When molybdenum on the magnesium site (site 2 of 2) in clinopyroxene magnesium metagermanate (C2/c) (25% Mo substitution) is calculated with WC (remark: doubtful: the moment doesn't fit the electron count, so bands are partly filled on this k-mesh), the net spin moment of the cell is 2.669 μB and the largest spin moment on one atom is 1.551 μB.